GGA-PBE predicts that MgZn₂O₃ (Cm, monoclinic) (+2% equibiaxial strain in (001), other strain components zero) has a reciprocal of the direction-averaged inverse hole effective mass of 0.664 m0, a strain-induced change in total energy of 8.239 meV/atom and an average in-plane stress (tensile positive) of 5.368 GPa.